NO₅ScY₂Zr (P-6m2) by AFQMC on cohesion (with the RPA's size correction) → cohesive energy by AFQMC 7.17 eV per atom, share of the cohesive energy that comes from correlation 30 %